Computed values

monoclinic WNbAsP3 (space group No. 8) (biaxial ε∥ = -1.2%, (001) plane) was studied in PET-OMAD-S (machine-learned potential), where its volume equals 15.3 Å³/atom.

Within optB88-vdW, tetragonal Zn4YLiGe4 (space group No. 99) is found to have a density of states within about 0.2 eV of the Fermi level of 0.210 states/eV per atom.

rhombohedral LuLiRb2Cl6 (space group No. 166) was studied in LDA, where its hole mass (harmonic mean over directions) equals 1.386 m_e.

monoclinic CoPdB2 (space group No. 11) was studied in PBE, where its density of states within about 0.2 eV of the Fermi level equals 0.486 states/eV per atom.